{"compound": "otherwise adsorbate-free Si(001) 2×1 surface with one Ge atom in the subsurface directly under the adsorption site", "system": "reaction BH2* → BH* + H* (decomposition of an adsorbed fragment; the group's H moves to a surface Si atom that is three or more bonds from its site, and its B atom bonds to a surface Si atom that is two bonds from its site) at the two atoms of one dimer (Si-BH2 and Si-H), 2.36 nm² supercell", "method": "r2SCAN+rVV10", "remark": "a structure isn't fully relaxed; the surface rearranged as it relaxed", "zero-point energy difference between transition state and initial state [eV]": -0.12}
{"compound": "dissociation of adsorbed SiHI₃ into adsorbed SiI₃ and adsorbed H on the Si-terminated (021) surface of C49-TiSi₂ (indexed with a < c < b)", "method": "harmonic transition-state theory on rev-vdW-DF2", "remark": "this method missed its lab check on barriers", "base-10 logarithm of the forward reaction rate constant in s⁻¹ at 200 °C": 11.9, "base-10 logarithm of the forward reaction rate constant in s⁻¹ at 300 °C": 12.0, "base-10 logarithm of the forward reaction rate constant in s⁻¹ at 400 °C": 12.1, "log10 of the reactive sticking probability at 300 °C": -0.2}